Computed values

[B3LYP-D4/C-PCM with 12 explicit outer waters] aqueous [LaCl(OH)(H2O)6]⁺, dodecahedral, singlet: mean bond length ⟨La–Cl⟩ = 3.151 Å, average La–O(hydroxide) bond length = 2.421 Å, mean lanthanum–oxygen distance for inner-sphere water ligands = 2.676 Å, number of solute–outer water hydrogen bonds with the solute as donor = 9, H-bond count with outer waters (solute as acceptor) = 9